When the gas-phase dissociative ionization e⁻ + Mo(iPrCp)H2 → MoH2⁺ (rearranged) + iPrCp + 2 e⁻ is calculated with ωB97M-V//ωB97X-D3(BJ) (remark: not checked against measurements), the thermochemical threshold energy at 0 K is 10.51 eV.

We ran HSE06 on O-vacancy defect near the interface of an amorphous HfO2 film on amorphous In2O3 (4.2 Å into the amorphous In2O3 from interface 2, at a site bonded to 4 In) (remark: one site in one model; the defect moves or rebonds away from this site) and found that its net spin moment (charge state +2) is 0.00 μB and its shortest distance across the vacancy, In-In (charge state +2) is 3.30 Å.

We ran transition-state theory on r²SCAN+rVV10 on HfCl4 adsorbed on a full inhibitor layer of acetylacetone (enol) (bound by Hacac + OH* → C5H7O2* + H2O; 3.1 per nm²) on amorphous Ta2O5 surface with an OH density of 4.7 nm⁻² (1.27 nm² cell) (remark: not checked against measurements; one patch of a glass that a learned potential made; the slab has a lower form; with estimated vibrations) and found that its Arrhenius activation energy of molecular desorption (250 °C) is 1.87 eV, its log10 of the prefactor of molecular desorption in s⁻¹ (250 °C) is 17.9, its log10 of the rate constant of molecular desorption in s⁻¹ (150 °C) is -4.5, its log10 of the rate constant of molecular desorption in s⁻¹ (250 °C) is -0.2 and its log10 of the rate constant of molecular desorption in s⁻¹ (350 °C) is 2.7.

When a free-standing TiO2(100) thin film (rutile, P42/mnm, 6 cation layers) (2×2 cell, with 3 NH3 taken up on each face per 54 Å² cell) is calculated with PBEsol on r²SCAN+rVV10 geometries (remark: not checked against measurements), the surface energy (mean of both faces, relative to the crystal and free NH3 at 0 K) is -0.06 J/m² and the energy change from the bare film (per NH3 taken up, negative if favorable) is -0.978 eV.

We ran harmonic transition-state theory on r²SCAN+rVV10//rev-vdW-DF2 on splitting of Al(CH3)ClI* into AlClI* + CH3* on the mixed aluminum/scandium-terminated Al3Sc(111) surface (remark: the same calculation in rev-vdW-DF2 missed its lab check on barriers) and found that its log10 of the forward rate constant in s⁻¹ (200 °C) is 2.1, its log10 of the forward rate constant in s⁻¹ (300 °C) is 3.8, its log10 of the forward rate constant in s⁻¹ (400 °C) is 5.1, its log10 of the backward rate constant in s⁻¹ (300 °C, per site at unit coverages) is 7.8 and its log10 of the reaction probability per collision from the gas (300 °C) is 0.0.

We ran r²SCAN ΔSCF on r²SCAN+rVV10 geometries on a Si atom (bonded to H and 3 C) of intact adsorbed SiHMe3 on (2×2)-O_fcc/Ir(111) at θ_O = 0.25 (coverage 0.98 per nm²) (remark: its lab check passed, but had no case like this; at best metastable, as a reacted form is lower) and found that its core-level Si 2p3/2 binding energy (from the Fermi level, calibrated to one measured line) is 100.06 eV.

We ran r²SCAN+rVV10//rev-vdW-DF2 on the surface reaction HN(CH3)2(a) → N(CH3)2(a) + H(a) on the Si termination of hexagonal MoSi2(10-11) (remark: the same calculation in rev-vdW-DF2 missed its lab check) and found that its activation barrier from the adsorbed reactant is 0.96 eV and its energy of the transition state relative to the gas-phase reactant is -0.44 eV.

We ran rev-vdW-DF2 on *Si3H8 decomposition to *SiH3SiH2 + *SiH3 over the Si-terminated (021) facet of ZrSi2 (lattice constants c < a < b) (remark: this method missed its lab check; a pose with a barely broken bond is lower; the saddle is mainly another motion than the bond's breaking) and found that its activation barrier from the adsorbed reactant is 0.10 eV.